Simulation summary

HSE12s run on RhSn2 (I4/mcm) finished: calculated energy gap = 0.00 eV [measured: band gap = 0 eV (C16, a metal, no gap)]
DFT-r2SCAN run on HfGe2N4 (I-42d) finished: calculated energy gap = 3.06 eV